Computed values

crystal, method, ΔH_r at 298 K [eV]
reaction Ru(C2H5)Cp(CO)2(g) + 5/2 HCHO(g) → Ru(s) + 7/2 C2H2(g) + 9/2 CO(g) + 4 H2(g), CCSD(T) with measured sublimation enthalpies, 8.28